wurtzite ZnO (space group P6₃mc), N–Zn defect pair (N_O–Znᵢ), charge +2, spin 1/2, about C1 symmetry, nucleus: Zn with 3 O at 1.95 to 1.97 Å and 1 N at 2.09 Å, 2.09 Å from the atom with the most spin by r2SCAN on HSE06 geometries → ⁶⁷Zn quadrupolar coupling constant C_Q 15.9 MHz, net unpaired spin inside the atomic Voronoi polyhedron 0.042 electrons
monoclinic InGaZnO₄ (space group P2/m), Si–vacancy defect pair (Si_Ga–Va_Ga), Ga and Zn ordered in rows, charge -1, spin 1/2, about C1 symmetry, nucleus: Zn with 4 O at 1.97 to 2.00 Å, 2.0 Å from the atom with the most spin by r2SCAN on HSE06 geometries (remark: this charge is never the stable one) → ⁶⁷Zn quadrupolar coupling constant C_Q 9.44 MHz, net unpaired spin inside the atomic Voronoi polyhedron 0.010 electrons
diamond cubic Si (space group Fd-3m), Zn on Si's site next to interstitial Cu, charge 0, spin 1/2, about Cs symmetry, nucleus: Zn with 4 Si at 2.27 to 2.55 Å and 1 Cu at 2.32 Å, part of the defect, 2.55 Å from the atom with the most spin by HSE06 hybrid DFT (remark: the sign means little, as η is near 1) → ⁶⁷Zn quadrupolar coupling constant C_Q -36.7 MHz, asymmetry of the EFG tensor 0.91